ScCsF3 [#194] by r²SCAN+rVV10 -> smallest principal value of ħω_p 0.81 eV, solar absorptance of a flat surface 70 %, localised surface plasmon Q factor (−ε_1/ε_2) for 633 nm light 0.00, R(633 nm) 31 %
ScCuSi [I4/mmm] by r2SCAN meta-GGA -> density ρ 4.79 g/cm3, energy relative to competing phases 106 meV per atom, cohesive energy per atom 4.79 eV atom⁻¹, DOS(E_F) 0.58 per eV per atom [experimental value: ScCuSi (TiNiSi type, Pnma): density = 4.81 g/cm³ (X-ray density, X-ray diffraction)]
aluminium monoxycarbide (Al2CO) [#33] by r²SCAN, static, by perturbation theory -> static powder SHG coefficient 1.52 pm/V, static-limit second-order nonlinear coefficient d for identical polarisations at the optimum orientation 3.05 pm/V
Mo2Sb3BO12 [C2/c] by r2SCAN meta-GGA -> calculated Kane energy parameter of the lowest vertical band-to-band transition 0.10 eV
lithium monoboride (LiB) [#194] by r2SCAN meta-GGA -> ρ_ph(300 K) along the best-conducting direction (r2SCAN) 4.52 micro-ohm cm, ratio of the largest to the smallest principal resistivity calculated with r2SCAN 10.07, electron-phonon resistivity at 77 K in the Ziman approximation 1.10 micro-ohm cm, r2SCAN relative temperature coefficient of the electron-phonon resistivity, d(ln ρ)/dT, at 300 K 0.43 % per K, Drude mean free time of electrons at 300 K from the r2SCAN functional 17.8 fs, r2SCAN plasma frequency 4.93 eV
CdTcZr2 [#123] by isotropic Eliashberg theory in r²SCAN -> superconducting critical temperature T_c (isotropic Migdal–Eliashberg, r2SCAN) 4.9 K
SiB3N3H4 [#14] by r²SCAN+rVV10 -> magnetic moment per atom 0.0 μB/atom
gallium(III) arsenate (GaAsO4) [#82] by r2SCAN meta-GGA -> density ρ 3.57 g/cm3, energy relative to competing phases 15 meV per atom, cohesive energy per atom 4.48 eV atom⁻¹ [experimental value: GaAsO4 (hexagonal, P3121): density = 4.2 g/cm³ (calculated from X-ray cell)]
TiGeTe6 [C2/m] by r²SCAN+D4 -> magnetic moment per atom 0.0 μB/atom
SrTiCl6 [P-1] by r²SCAN+rVV10 -> formation energy -2.2 eV atom⁻¹
ZrCd [P4/nmm] by anisotropic Eliashberg theory in PBEsol -> superconducting critical temperature T_c (anisotropic Migdal–Eliashberg) 2.1 K
ZnRb4O3 [#2] by r²SCAN+rVV10 with independent particles and HSE06's gap, at long wavelengths -> IPA birefringence Δn(0) in the static limit 0.061, static refractive index in the independent-particle approximation 1.75